Calculated properties

GaN:Li,Nb (12.5 and 12.5 cat%, respectively), layered hexagonal structure with the layers fixed flat, fully relaxed, single Ga36Li6Nb6N48 SQS; HSE06 on r2SCAN+rVV10 geometries (remark: not checked against measurements); valence-band maximum relative to that of the wurtzite phase, aligned at the anions: 0.25 eV; CBM offset from the wurtzite phase with alignment at the anions: 0.20 eV
planar-constrained hexagonal h-Al0.67Sc0.33N with 4.17% of the cations replaced by B, fully relaxed, single Al30Sc16B2N48 SQS; HSE06 on r2SCAN+rVV10 geometries (remark: not checked against measurements); valence-band maximum relative to that of the wurtzite phase, aligned at the anions: 0.99 eV; CBM offset from the wurtzite phase with alignment at the anions: -0.12 eV
rock salt AlN with Dy on 4.17% of the cation sites, stress-free, one quasi-random Al46Dy2N48 cell; HSE06 on r2SCAN+rVV10 geometries (remark: not checked against measurements; 4f levels left out); valence-band maximum relative to that of the wurtzite phase, aligned at the anions: 0.90 eV; CBM offset from the wurtzite phase with alignment at the anions: 0.73 eV
layered hexagonal (held flat) GaN with Mg on 8.33% of the cation sites and Nb on 4.17% of the cation sites, stress-free, one quasi-random Ga42Mg4Nb2N48 cell; HSE06 on r2SCAN+rVV10 geometries (remark: not checked against measurements); valence-band maximum relative to that of the wurtzite phase, aligned at the anions: 0.53 eV; CBM offset from the wurtzite phase with alignment at the anions: -0.01 eV